DFT results

Task: estimate the DFT (r2SCAN) result for a Ga atom (bonded to 4 O; 2.67 Å from the defect) at an O vacancy holding two H (charge 0; as two H on metals; the missing O was bonded to 2 Ga and 1 Zn; nearest metals Ga at 1.7 Å, Ga at 1.9 Å, Zn at 2.0 Å, Ga at 3.0 Å and Ga at 3.2 Å) in amorphous Ga-Zn-O with Ga:Zn = 5:1 (remark: not checked against measurements; a learned potential made the glass; with the core hole its sign may differ).
Answer: initial-state Ga 1s binding-energy shift (relative to its element's mean in the defect-free film) 0.02 eV and initial-state Ga 1s binding-energy shift (relative to the same atom without the defect) -0.23 eV

Q: What does DFT (r2SCAN) give for a Ga atom (bonded to 4 O; 3.58 Å from the defect) (the higher in shift of 2 such) at an O vacancy (charge +2; the missing O was bonded to 2 Ga and 2 Zn; nearest metals Ga at 2.0 Å, Zn at 2.4 Å, Ga at 2.8 Å, Zn at 2.9 Å and Zn at 3.3 Å) in amorphous multicomponent oxide with In, Ga and Zn cations in a mole ratio of 1:4:1 (remark: not checked against measurements; a learned potential made the glass; without the cell's charged background, about 0.2 eV higher per unit of positive charge; with the core hole its sign may differ)?
A: The initial-state Ga 1s binding-energy shift (relative to its element's mean in the defect-free film) is 0.36 eV and the initial-state Ga 1s binding-energy shift (relative to the same atom without the defect) is 0.36 eV.

Q: What does DFT (r2SCAN) give for a Ga atom (bonded to 4 O; 3.94 Å from the defect) at interstitial H (charge -1; as a hydroxyl; nearest metals In at 2.4 Å, Ga at 2.6 Å, In at 2.8 Å, Ga at 3.1 Å and Ga at 3.3 Å) in amorphous In-Ga-O with In:Ga = 1:1 (remark: not checked against measurements; a learned potential made the glass; metals trap two of the electrons, and in HSE06 such forms are almost never as stable as charge +1; without the cell's charged background, about 0.2 eV higher per unit of positive charge; with the core hole its sign may differ)?
A: The initial-state Ga 1s binding-energy shift (relative to its element's mean in the defect-free film) is 0.33 eV and the initial-state Ga 1s binding-energy shift (relative to the same atom without the defect) is 0.25 eV.

Task: estimate the DFT (r2SCAN) result for a Ga atom (bonded to 5 O; 3.53 Å from the defect) at interstitial H (charge -1; as H on metal; nearest metals Ga at 1.5 Å, Ga at 2.2 Å, Ga at 2.6 Å, Ga at 3.2 Å and Ga at 3.3 Å) in amorphous In-Ga-O with In:Ga = 1:5 (remark: not checked against measurements; a learned potential made the glass; usually not the lowest form at this charge; without the cell's charged background, about 0.2 eV higher per unit of positive charge; with the core hole its sign may differ).
Answer: initial-state Ga 1s binding-energy shift (relative to its element's mean in the defect-free film) 0.01 eV and initial-state Ga 1s binding-energy shift (relative to the same atom without the defect) 0.06 eV

Task: estimate the DFT (r2SCAN) result for a Ga atom (bonded to 4 O; 3.45 Å from the defect) at interstitial H (charge +1; as a hydroxyl; nearest metals Ga at 2.4 Å, Ga at 2.4 Å, Ga at 2.5 Å, Ga at 2.5 Å and Ga at 2.6 Å) in a-Ga$_2$O$_3$ (remark: not checked against measurements; a learned potential made the glass; without the cell's charged background, about 0.2 eV higher per unit of positive charge; with the core hole its sign may differ).
Answer: initial-state Ga 1s binding-energy shift (relative to its element's mean in the defect-free film) 0.07 eV and initial-state Ga 1s binding-energy shift (relative to the same atom without the defect) 0.12 eV

Task: estimate the DFT (r2SCAN) result for a Ga atom (bonded to 4 O; 3.13 Å from the defect) at an O vacancy holding one H (charge +1; as H on metal; the missing O was bonded to 3 Ga; nearest metals Ga at 1.6 Å, Ga at 2.8 Å, Ga at 2.9 Å, In at 3.1 Å and Ga at 3.5 Å) in amorphous In-Ga-O with In:Ga = 1:2 (remark: not checked against measurements; a learned potential made the glass; without the cell's charged background, about 0.2 eV higher per unit of positive charge; with the core hole its sign may differ).
Answer: initial-state Ga 1s binding-energy shift (relative to its element's mean in the defect-free film) -0.11 eV and initial-state Ga 1s binding-energy shift (relative to the same atom without the defect) -0.03 eV

Q: What does DFT (r2SCAN) give for a Ga atom (neighbours O at 1.78, 1.85, 1.86 and 1.90 Å; nearest metal Ga at 2.85 Å) in amorphous Ga-Zn oxide (Ga:Zn = 2:1) (defect-free, quenched sample 7) (remark: not checked against measurements; a learned potential made the glass)?
A: The initial-state Ga 1s binding-energy shift (relative to its element's mean in the defect-free film) is -0.04 eV.

Q: What does DFT (r2SCAN) give for a Ga atom (neighbours O at 1.83, 1.84, 1.88 and 1.95 Å; nearest metal Zn at 3.08 Å; 2.71 Å from the defect) at an O vacancy (charge +2; the missing O was bonded to 2 Ga and 1 Zn; nearest metals Ga at 1.9 Å, Zn at 2.0 Å, Ga at 2.7 Å, Ga at 3.3 Å and Zn at 3.4 Å) in amorphous Ga-Zn-O with Ga:Zn = 1:1 (remark: not checked against measurements; a learned potential made the glass; without the cell's charged background, about 0.2 eV higher per unit of positive charge; with the core hole its sign may differ)?
A: The initial-state Ga 1s binding-energy shift (relative to its element's mean in the defect-free film) is 0.70 eV and the initial-state Ga 1s binding-energy shift (relative to the same atom without the defect) is 0.99 eV.

Task: estimate the DFT (r2SCAN) result for a Ga atom (bonded to 4 O; 3.42 Å from the defect) at an O vacancy holding one H (charge +1; as H on metal; the missing O was bonded to 3 In and 1 Zn; nearest metals In at 1.8 Å, Zn at 2.0 Å, In at 2.2 Å, Ga at 3.5 Å and Zn at 3.7 Å) in amorphous multicomponent oxide with In, Ga and Zn cations in a mole ratio of 2:1:2 (remark: not checked against measurements; a learned potential made the glass; includes a lasting rearrangement of the glass; without the cell's charged background, about 0.2 eV higher per unit of positive charge; with the core hole its sign may differ).
Answer: initial-state Ga 1s binding-energy shift (relative to its element's mean in the defect-free film) 0.07 eV and initial-state Ga 1s binding-energy shift (relative to the same atom without the defect) -0.01 eV

Task: estimate the DFT (r2SCAN) result for a Ga atom (bonded to 4 O and 1 H; to 5 O without the defect; 1.74 Å from the defect) at an O vacancy holding one H (charge -1; as H on metal; the missing O was bonded to 1 In, 1 Ga and 1 Zn; nearest metals In at 1.9 Å, Ga at 2.0 Å, Zn at 2.4 Å, In at 2.5 Å and Ga at 3.0 Å) in amorphous In-Ga-Zn oxide (In:Ga:Zn = 3:2:1) (remark: not checked against measurements; a learned potential made the glass; it may ionize in a larger cell; metals trap two of the electrons, and in HSE06 such forms are almost never as stable as charge +1; includes a lasting rearrangement of the glass; without the cell's charged background, about 0.2 eV higher per unit of positive charge; with the core hole its sign may differ).
Answer: initial-state Ga 1s binding-energy shift (relative to its element's mean in the defect-free film) 0.38 eV and initial-state Ga 1s binding-energy shift (relative to the same atom without the defect) 0.55 eV